Crystal & Space group & System & Theory & Remark & Result \\
\hline
Ti$_{5}$Rh$_{3}$ & P6$_{3}$/mcm, No. 193 & Zr at the Ti position (8-fold site), 1 in 20 & HSE06 hybrid DFT & doubtful: the cell isn't fully relaxed & D(E) averaged from about 0.4 eV below to about 0.4 eV above E$_{F}$ 0.796 states/eV per atom \\
Mn$_{4}$CrO$_{8}$ & C2/m, No. 12 & - & r2SCAN meta-GGA & not the ground state & D(E) averaged from about 0.4 eV below to about 0.4 eV above E$_{F}$ 0.186 states/eV per atom; spin polarization around the Fermi energy 13.37 %; largest single-site spin moment (m$_{max}$) 4.241 μB \\
Ti4Hf2Ir4Co2Al3Ga & Fmm2 & - & DFT (PBEsol) & - & D(E) averaged from about 0.4 eV below to about 0.4 eV above E$_{F}$ 0.749 states/eV per atom; energy relative to the composition-weighted average of Ti$_{2}$HfIr$_{2}$CoAl$_{2}$ and Ti$_{2}$HfIr$_{2}$CoGa$_{2}$ in their P$\bar{4}$m2 forms 2.009 meV/atom \\
Pt2Al & Fm-3m & Cu substituting for Pt, 1 in 16 & r2SCAN+SOC & - & D(E) averaged from about 0.4 eV below to about 0.4 eV above E$_{F}$ 0.264 states/eV per atom \\
Pd$_{6}$CuGa & P4/mmm, No. 123 & neutral C in an interstitial position, 32-atom cell & MS-PBEl & - & D(E) averaged from about 0.4 eV below to about 0.4 eV above E$_{F}$ 0.824 states/eV per atom \\
Zr$_{3}$S$_{2}$Te$_{4}$ & P3m1, No. 156 & Se at the S position (site 1 of 2), 12.5% Se & rVV10 & doubtful & D(E) averaged from about 0.4 eV below to about 0.4 eV above E$_{F}$ 0.329 states/eV per atom \\
Hf$_{5}$NbN$_{6}$ & P$\bar{6}$m2, No. 187 & neutral H in an interstitial position, 48-atom cell & r2SCAN+SOC & - & D(E) averaged from about 0.4 eV below to about 0.4 eV above E$_{F}$ 0.228 states/eV per atom \\
Sr$_{3}$Zn$_{2}$Al$_{7}$ & C2/m, No. 12 & neutral Sr vacancy defect (16-fold site), 36-atom cell & DFT (PBEsol) & - & D(E) averaged from about 0.4 eV below to about 0.4 eV above E$_{F}$ 0.386 states/eV per atom \\
Y$_{5}$TeSe$_{5}$ & P$\bar{1}$, No. 2 & - & DFT (PBEsol) & - & D(E) averaged from about 0.4 eV below to about 0.4 eV above E$_{F}$ 0.350 states/eV per atom \\
Sc$_{4}$TiN$_{5}$ & I4/mmm, No. 139 & - & HSE06 hybrid DFT & - & D(E) averaged from about 0.4 eV below to about 0.4 eV above E$_{F}$ 0.122 states/eV per atom \\
Ti$_{3}$SiN$_{2}$ & P6$_{3}$/mmc, No. 194 & Ge at the Si position, 1 in 8 & DFT-LDA & - & D(E) averaged from about 0.4 eV below to about 0.4 eV above E$_{F}$ 0.405 states/eV per atom \\
ZrTi3N4 & Cmmm & O substituting for N (next to 5 Ti and 1 Zr), 25% O & r2SCAN meta-GGA & - & D(E) averaged from about 0.4 eV below to about 0.4 eV above E$_{F}$ 0.372 states/eV per atom \\
WP2 & C2/m & Cl substituting for P (8-fold site), 8.33% Cl & HLE17 & - & D(E) averaged from about 0.4 eV below to about 0.4 eV above E$_{F}$ 0.353 states/eV per atom \\
MgYSn$_{2}$ & I$\bar{4}$2m, No. 121 & neutral Mg-on-Y antisite defect (12-fold site), 32-atom cell & r2SCAN+rVV10 & - & D(E) averaged from about 0.4 eV below to about 0.4 eV above E$_{F}$ 0.267 states/eV per atom \\
NiNbGe2 & P4/nmm & neutral Ge vacancy (4-fold site), 32-atom cell & r2SCAN meta-GGA & - & D(E) averaged from about 0.4 eV below to about 0.4 eV above E$_{F}$ 0.544 states/eV per atom; spin polarization around the Fermi energy -9.44 %; largest single-site spin moment (m$_{max}$) 0.344 μB \\
VNiGa & P$\bar{6}$m2, No. 187 & - & DFT (PBEsol) & - & D(E) averaged from about 0.4 eV below to about 0.4 eV above E$_{F}$ 1.001 states/eV per atom \\